TiMo2TaSi4 (Pmm2)
functional: r2SCAN meta-GGA
D(E) averaged from about 0.2 eV below to about 0.2 eV above EF: 0.427 states/eV per atom

Bi2Ir (Fm-3m)
functional: HSE06 hybrid DFT
D(E) averaged from about 0.2 eV below to about 0.2 eV above EF: 0.456 states/eV per atom
avg. Fermi velocity vF: 8.929 10⁵ m/s

CuSbTe (Pmn21)
functional: N12
D(E) averaged from about 0.2 eV below to about 0.2 eV above EF: 0.373 states/eV per atom

W3TaRh2 (Fmm2)
functional: HSE06 hybrid DFT
D(E) averaged from about 0.2 eV below to about 0.2 eV above EF: 0.655 states/eV per atom

SrPdPt2O6 (Cmmm), +4.5% biaxial strain in the (100) plane, other dimensions held
functional: SOGGA
D(E) averaged from about 0.2 eV below to about 0.2 eV above EF: 0.350 states/eV per atom
strain energy Es: 55.36 meV per atom
avg. in-plane stress (+ = tension): 14.88 GPa

Fe3Pt3Sb2As (P-6)
functional: r2SCAN meta-GGA
D(E) averaged from about 0.2 eV below to about 0.2 eV above EF: 0.638 states/eV per atom
spin polarisation near the Fermi level: -38.76 %
max. atomic spin moment ms: 2.989 μ_B

Hf2InN (R3m)
functional: DFT (PBEsol)
D(E) averaged from about 0.2 eV below to about 0.2 eV above EF: 0.377 states/eV per atom
avg. Fermi velocity vF: 4.595 10⁵ m/s
Hill shear modulus: 94.50 GPa
Young's modulus E in the Hill approximation: 235.6 GPa
C11: 286.8 GPa
C12: 74.86 GPa

VW2 (I4/mmm)
functional: r2SCAN meta-GGA
D(E) averaged from about 0.2 eV below to about 0.2 eV above EF: 0.442 states/eV per atom
avg. Fermi velocity vF: 6.833 10⁵ m/s

ZnMoN2 (P63mc), +3% biaxial strain in the (10-10) plane
functional: r2SCAN+rVV10
D(E) averaged from about 0.2 eV below to about 0.2 eV above EF: 0.030 states/eV per atom
strain energy Es: 33.07 meV per atom
avg. in-plane stress (+ = tension): 15.95 GPa

InGaTe (P3m1), +1% uniaxial strain along [0001]
functional: AM05
D(E) averaged from about 0.2 eV below to about 0.2 eV above EF: 0.330 states/eV per atom
avg. Fermi velocity vF: 8.211 10⁵ m/s

La3SnO (Imm2)
functional: DFT (PBEsol)
D(E) averaged from about 0.2 eV below to about 0.2 eV above EF: 0.848 states/eV per atom
Hill shear modulus: 21.63 GPa
Young's modulus E in the Hill approximation: 57.43 GPa
free-carrier plasma energy averaged over all directions: 2.800 eV
direction-averaged resistivity scaling figure of merit (ρ0λ): 20.33 10⁻¹⁶ Ω m²
Poisson's ratio (Voigt–Reuss–Hill average): 0.327

SrZn2PtGe (I4mm)
functional: r2SCAN+SOC
D(E) averaged from about 0.2 eV below to about 0.2 eV above EF: 0.361 states/eV per atom